Q: What does MACE-MPA-0 (machine-learned potential) give for Sn3SiGe2O12 (P2)?
A: The heat of formation is -1.8 eV atom⁻¹.